Calculations on trimethylsiloxy-functionalized α-cristobalite SiO2(101) (2.4 OSiMe3 and 2.4 OH per nm²) with adsorbed NH (non-dissociative adsorption, θ = 0.61 nm⁻²) with RPBE-D3//r2SCAN+rVV10 (remark: not checked against measurements; one of several forms of this termination; at best metastable, as a reacted form is lower in r2SCAN+rVV10) yield an electronic adsorption energy ΔE_ads, exothermic negative of -0.32 eV.